Simulation summary

[PBEsol] perovskite SrTiO3 with 1 Mg for Ti and 2 La for Sr in 4 formula units, lowest arrangement found, stress-free, space group P1 (remark: not checked against measurements): lowest Γ-point optical phonon frequency (20-atom cell, no LO-TO splitting) = 67 cm⁻¹, maximum zone-center optical frequency ω_max for the 20-atom cell excluding LO-TO splitting = 774 cm⁻¹
[PBEsol] Zr-alloyed SrTiO3 perovskite with 1 Zr on the Ti sublattice per 4 formula units, biaxially strained (001) film, ε = 0%, space group P1 (remark: not checked against measurements; for one orientation of the dopants): lowest Γ-point optical phonon frequency (20-atom cell, no LO-TO splitting) = 36 cm⁻¹, maximum zone-center optical frequency ω_max for the 20-atom cell excluding LO-TO splitting = 813 cm⁻¹
[PBEsol] perovskite SrHfO3 with 1 Sc substituting for Hf and 1 H interstitial per 8 formula units, most favorable arrangement found, P1 symmetry, no external stress (remark: not checked against measurements): lowest Γ-point optical phonon frequency (41-atom cell, no LO-TO splitting) = 69 cm⁻¹, maximum zone-center optical frequency ω_max for the 41-atom cell excluding LO-TO splitting = 3045 cm⁻¹
[PBEsol] perovskite SrTiO3 with 1 Zn for Ti and 2 La for Sr in 8 formula units, lowest arrangement found, stress-free, space group P1 (remark: not checked against measurements): lowest Γ-point optical phonon frequency (40-atom cell, no LO-TO splitting) = 51 cm⁻¹, maximum zone-center optical frequency ω_max for the 40-atom cell excluding LO-TO splitting = 796 cm⁻¹